First-principles data

Formula; System; Method; Remark; Initial-state In 1s binding-energy shift (relative to its element's mean in the defect-free film) [eV]; Initial-state In 1s binding-energy shift (relative to the same atom without the defect) [eV]
In-Ga-O in the amorphous phase (In:Ga at. ratio 2:1); "In atom (with a share of the trapped electrons; neighbours O at 2.12, 2.21 and 2.28 Å; nearest metal In at 3.28 Å; 3.05 Å from the defect) at an O vacancy holding one H (charge -1; as H on metal; the missing O was bonded to 2 In and 1 Ga; nearest metals Ga at 1.9 Å, In at 2.2 Å, In at 2.3 Å, In at 3.0 Å and In at 3.6 Å)"; DFT-r2SCAN; "not checked against measurements; a learned potential made the glass; it may ionize in a larger cell; metals trap two of the electrons, and in HSE06 such forms are almost never as stable as charge +1; includes a lasting rearrangement of the glass; without the cell's charged background, about 0.2 eV higher per unit of positive charge; with the core hole its sign may differ"; 0.12; 0.08
amorphous In-Ga-Zn oxide (In:Ga:Zn = 3:1:1); "In atom (bonded to 5 O; 2.58 Å from the defect) at an O vacancy holding one H (charge -1; as H on metal; the missing O was bonded to 3 In and 1 Ga; nearest metals Ga at 1.6 Å, In at 1.8 Å, In at 2.3 Å, In at 2.7 Å and In at 3.4 Å)"; DFT-r2SCAN; "not checked against measurements; a learned potential made the glass; metals trap two of the electrons, and in HSE06 such forms are almost never as stable as charge +1; without the cell's charged background, about 0.2 eV higher per unit of positive charge; with the core hole its sign may differ"; 0.01; -0.13